Computed values

Task: estimate the r2SCAN+rVV10 result for ZrCl4 adsorbed on bare In0.5Ga0.5As(110) (coverage 0.69 per nm², intact) (remark: the alloy is an ordered stand-in).
Answer: closest bonding distance of adsorbate Cl to surface In 2.82 Å, closest bonding distance of adsorbate Zr to surface As 2.70 Å, closest bonding distance of adsorbate Cl to surface Ga 2.49 Å and largest adsorption-induced change in Zr-Cl bond length 0.204 Å

Task: estimate the r2SCAN+rVV10 result for AlCl3 adsorbed on bare amorphous InGaZnO4 (coverage 0.86 per nm², intact) (remark: one small patch, and a learned potential made the glass).
Answer: closest bonding distance of adsorbate Cl to surface In 2.59 Å, closest bonding distance of adsorbate Cl to surface Zn 2.24 Å, closest bonding distance of adsorbate Al to surface O 1.82 Å and largest adsorption-induced change in Al-Cl bond length 0.366 Å

Q: What does r2SCAN+rVV10 give for SiMe3Cl adsorbed on bare bixbyite In2O3(111) (molecular adsorption, coverage 0.56 nm⁻²) (remark: at best metastable, as a reacted form is lower in r2SCAN+rVV10)?
A: The closest bonding distance of adsorbate Cl to surface In is 2.94 Å, the largest adsorption-induced change in Si-Cl bond length is 0.083 Å and the largest adsorption-induced change in Si-C bond length is -0.011 Å.

Q: What does r2SCAN+rVV10 give for TaCl<sub>5</sub> on the bare InP(110) surface (molecular adsorption, coverage 0.68 nm⁻²)?
A: The closest bonding distance of adsorbate Cl to surface In is 2.82 Å, the closest bonding distance of adsorbate Ta to surface P is 2.66 Å and the largest adsorption-induced change in Ta-Cl bond length is 0.149 Å.